Calculated properties

When Ti₄Pd₅Zn [P4/mmm, #123] is calculated with r2SCAN+SOC, the density of electronic states g(E) within roughly 0.4 eV on either side of the Fermi level is 0.986 states/eV per atom.

When a (110)-oriented Y₄RuPt₃ surface [P4/mmm, #123] (7.3 Å thick) is calculated with r2SCAN+SOC (remark: doubtful: it includes the strain energy of another functional's geometry), the γ_surf is 1.35 J/m2.

We ran r²SCAN on Sr substituting for Sc in Sc4C3 [I-43d] (1 in 16) and found that its cell parameter a is 7.310 Å, its average distance from the dopant site to its 3 nearest neighbors is 2.553 Å and its atomic volume change ΔΩ/Ω_0 is 3.826 %.

When Ti₇PtAg₄ [C2/m, #12] is calculated with LDA, the density of electronic states g(E) within roughly 0.4 eV on either side of the Fermi level is 1.311 states/eV per atom, the spin polarisation near the Fermi level is 1.61 % and the highest spin moment of any atom is 0.600 μB.

When Sr₂Ir₂GaGe [P4mm, #99] is calculated with HSE, the density of electronic states g(E) within roughly 0.4 eV on either side of the Fermi level is 0.390 states/eV per atom.

We ran optB88-vdW on Zr₆ZnSb₂ [P6̄2m, #189] (remark: doubtful: it includes the strain energy of another functional's geometry) and found that its enthalpy of formation is -0.50 eV atom⁻¹.

When Nb8Ir [Fmmm] is calculated with r2SCAN+SOC, the density of electronic states g(E) within roughly 0.2 eV on either side of the Fermi level is 0.841 states/eV per atom.

When As substituting for S (next to 5 Gd) in GdS2 [P21/c] (1 in 16) is calculated with r²SCAN, the highest spin moment of any atom is 6.807 μB.

When InAl₄AsSb₂P₂ [Imm2, #44] is calculated with r²SCAN, the V/N is 25.4 Å3/atom.

When a (001)-oriented ZrRh₈Sb₂ surface [Immm, #71] (18.2 Å thick) is calculated with SG4, the density of electronic states g(E) within roughly 0.2 eV on either side of the Fermi level is 0.975 states/eV per atom.

When a (110)-oriented Sc₃HfCu₂ surface [P4mm, #99] (4.5 Å thick) is calculated with GGA-PBEsol, the E_vac − E_F is 3.37 eV.

We ran HSE on Ba2SrGa [P4/mmm] (remark: doubtful: it includes the strain energy of another functional's geometry) and found that its enthalpy of formation is -0.20 eV atom⁻¹.

When a (101)-oriented Mg₂Sc₂Ir₄B surface [I4/mmm, #139] (9.4 Å thick) is calculated with GGA-PBEsol, the theoretical VBM–CBM gap is 0.00 eV.

When neutral Va(As) in Cs₂AsTe₃ [P2₁/c, #14] (24-site supercell) is calculated with DD-RSH-CAM (remark: doubtful), the theoretical largest energy gap near the Fermi level is 1.010 eV.

We ran GGA-PBEsol on Li3Ta2NbCo3Al3 [Imm2] and found that its theoretical VBM–CBM gap is 0.75 eV.

When Si(Ge) in MnCo₂Ge [P4/mmm, #123] (doped with 12.5% silicon) is calculated with GGA-PBEsol, the cell parameter a is 3.895 Å, the lattice constant c is 2.982 Å, the average distance from the dopant site to its 14 nearest neighbors is 2.592 Å and the atomic volume change ΔΩ/Ω_0 is -0.625 %.

We ran r2SCAN+rVV10 on a (101̄1)-oriented Ni₃In₂ surface [P6₃/mmc, #194] (8.5 Å thick) (remark: doubtful: it includes the strain energy of another functional's geometry) and found that its γ_surf is 1.59 J/m2.

We ran r²SCAN on Ca₈MgZn₅ [Amm2, #38] and found that its density of electronic states g(E) within roughly 0.4 eV on either side of the Fermi level is 0.620 states/eV per atom and its mixing energy relative to Ca₄Mg₃ and Ca₄Zn₃ in the I4/mmm structure is -2.605 meV atom⁻¹.

When Ga₃AlSe₃S [P3m1, #156] is calculated with DD-RSH-CAM, the theoretical largest energy gap near the Fermi level is 2.178 eV and the theoretical electronic gap between occupied and empty levels is 2.178 eV.

When Si(As) in Ag₃AsSe₄ [P4̄3m, #215] (sublattice concentration 1/4) is calculated with MACE-MPA-0 (machine-learned potential), the substitution energy is -1.20 eV.

We ran GGA-PBEsol on Ba2Ir2S3O [Pm] (remark: doubtful: the cell and its end members may not have kept one structure) and found that its mixing energy relative to BaIrO₂ and BaIrS₂ in the Cmcm structure is 65.14 meV atom⁻¹.

When Ag₄Hg₂Sn₂Se₃S₅ [P1, #1] is calculated with r²SCAN, the theoretical VBM–CBM gap is 0.21 eV.

When a two-dimensional structure of Hf₂SSe₃ [P2/m, #10] (1-layer slab) is calculated with MS-PBEl, the E_vac − E_VBM is 5.74 eV.

When Bi substituting for Si (5-fold site) in GdCoSi3 [I4mm] (1 in 15) is calculated with SevenNet-0 (machine-learned potential), the substitution energy is 1.54 eV.